Task: estimate the HSE result for CdHgS2 in R3m (at 1.5 GPa).
Answer: atomic volume 25.1 Å³/atom

Task: estimate the HSE result for Mn3Fe5 in R32.
Answer: heat of formation 0.25 eV/atom

Q: What does r²SCAN give for CoTi$_4$P in I422?
A: The DOS within ~0.2 eV of E$_F$ is 1.230 states/eV per atom, the direction-averaged ω$_p$ is 2.634 eV, the basal-plane Drude plasma energy ħω_p is 2.499 eV, the bare c-axis plasma frequency ω$_p$,c is 2.886 eV, the ρ × λ (directional average) is 12.72 10⁻¹⁶ Ω m² and the resistivity–mean free path product in the basal plane is 12.95 10⁻¹⁶ Ω m².

Task: estimate the GGA-PBEsol result for AlFe$_2$ in I4/mcm.
Answer: heat of formation 0.10 eV/atom

Task: estimate the HSE result for PbAg$_2$SrCl$_6$ in R$\bar{3}$ (-0.75% uniaxial strain along [1-100]) (remark: without LO-TO splitting).
Answer: highest Γ-point phonon frequency 224 1/cm

Q: What does SCAN give for Ti$_2$BTe in R$\bar{3}$m (on the lattice of Hf2BTe)?
A: The DOS within ~0.2 eV of E$_F$ is 0.704 states/eV per atom and the average Fermi velocity is 3.044 10⁵ m/s.

Task: estimate the rMGGAC result for BiCdO$_2$I in I4mm.
Answer: onset energy of strong light absorption (abs. coeff. 10/μm) 3.651 eV, R at 589 nm 18.12 %, refractive index at 589 nm 2.482, k at 589 nm 0.000, refractive index at 193 nm 2.092 and k at 193 nm 1.516

Q: What does GGA-PBEsol give for Al$_5$N$_2$AsSb$_2$ in R3m?
A: The atomic volume is 17.9 Å³/atom.

Task: estimate the SG4 result for Al$_4$GaN$_2$P$_3$ in I$\bar{4}$m2 (-1.6% biaxial strain in the (001) plane).
Answer: lowest optical-branch frequency at the BZ center (negative for an imaginary mode) 77.94 1/cm

Task: estimate the r²SCAN result for CaMgIn in I4/mmm.
Answer: atomic volume 28.1 Å³/atom

Q: What does r²SCAN give for Rb$_4$HCl$_3$ in Cmmm?
A: The a is 9.214 Å, the unit-cell edge length b is 13.01 Å, the c-axis length is 4.601 Å, the volumetric mass density is 2.704 g/cm³, the mean nearest-neighbour (NN) spacing is 3.213 Å and the Cl–neighbour distance averaged over the 6 closest atoms is 3.282 Å.

Task: estimate the GGA-PBEsol result for CoPt4Ni in P4/mmm.
Answer: a 2.700 Å, c-axis length 11.22 Å, volumetric mass density 18.24 g/cm³, mean nearest-neighbour (NN) spacing 2.599 Å, minimum first-shell coordination distance d$_{min}$ of Co 2.605 Å and distance from Co to its farthest first-shell neighbor 2.700 Å

Q: What does r²SCAN give for BaSbSi in P-6m2 (on the lattice of BaGeSi)?
A: The ρλ figure of merit for c-axis transport is 34.18 10⁻¹⁶ Ω m².

Task: estimate the r²SCAN result for SnGe$_5$S$_2$Te$_4$ in Cm (+2% uniaxial strain along [100], other dimensions held).
Answer: lowest optical-branch frequency at the BZ center (negative for an imaginary mode) 21.42 1/cm

Q: What does SOGGA11 give for NaAu in Cmcm?
A: The DOS within ~0.2 eV of E$_F$ is 0.282 states/eV per atom and the average Fermi velocity is 9.918 10⁵ m/s.

Task: estimate the PET-MAD-S 1.6 (machine-learned potential) result for NaZn4As3 in R-3m.
Answer: heat of formation -0.37 eV/atom